1. tetragonal InGa₂P₃ [I4̄m2], -1.2% axial strain in the [100] direction: DFT (r2SCAN) volume 21.9 Å³ per atom
2. SiCl3 [C2/m], +4.5% shear strain between [010] and [100]: r²SCAN+D3(BJ) lowest optical phonon at the zone centre (negative if imaginary) 28.84 cm⁻¹
3. trigonal TiS₂ (titanium disulphide) [P3̄m1], (0001) biaxial strain, ε = -3%: DFT-LDA (remark: without LO-TO splitting) highest zone-center phonon frequency 409 cm⁻¹
4. orthorhombic KYNiO₃ [Imm2]: DFT (r2SCAN) calculated smallest direct gap 0.866 eV